DFT results

## COD overlayer on Rh(100), 1.16 nm² cell, cod: 1,5-cyclooctadiene
r2SCAN+rVV10//rev-vdW-DF2 results
remark: not checked against measurements
mean adsorption energy per adsorbate (negative if bound) (0.9 per nm²): -2.82 eV
mean adsorption energy per adsorbate (negative if bound) (1.7 per nm²): -2.77 eV
mean adsorption energy per adsorbate (negative if bound) (3.4 per nm²): -2.15 eV